DFT results

Task: estimate the PBEsol result for Cu2MgSiTe4 [I-42m] (temperature: 300).
Answer: lattice thermal conductivity along c at 300 K by the Boltzmann equation in PBEsol 4.11 W/(m K)

Task: estimate the PBEsol result for Sr2MgWO6 [I4/m] (temperature: 300).
Answer: lattice thermal conductivity along c at 300 K by the Boltzmann equation in PBEsol 2.22 W/(m K)

Task: estimate the PBEsol result for Sc3AlO6 [Cmc21] (temperature: 300).
Answer: lattice thermal conductivity along c at 300 K by the Boltzmann equation in PBEsol 5.61 W/(m K)

Q: What does PBEsol give for ordered CaTe0.5Se0.5 [#160] (temperature: 300, grain: 20)?
A: The lattice thermal conductivity along c at 300 K by the Boltzmann equation in PBEsol is 1.15 W/(m K).

Task: estimate the PBEsol result for YPtSb [#216] (temperature: 300).
Answer: lattice thermal conductivity along c at 300 K by the Boltzmann equation in PBEsol 5.38 W/(m K)

Q: What does PBEsol give for ordered Hg0.25Cd0.75S [#31] (temperature: 300)?
A: The lattice thermal conductivity along c at 300 K by the Boltzmann equation in PBEsol is 2.62 W/(m K).